DFT results

SnGeSSe₃, sheet / HSE06 (remark: doubtful) / E_vac − E_CBM 5.4 eV
orthorhombic lead zirconium oxide (PbZrO₃) in Amm2, +1.12% shear strain between [001] and [010] / PBE / strain energy E_s 0.156 meV atom⁻¹ / τ 0.296 GPa
cubic intermetallic Mg₂AuAg in Fm3̄m, -1.5% biaxial strain in the (111) plane / EAM (force field) / strain energy E_s 5.123 meV atom⁻¹ / mean biaxial stress (tension positive) -2.887 GPa
rhombohedral Sb₂S₃ in R3̄m / HSEsol / theoretical E_gap 0.5 eV; vs measured: Sb2S3 (orthorhombic, Pnma): band gap = 1.72 eV (298 K, direct)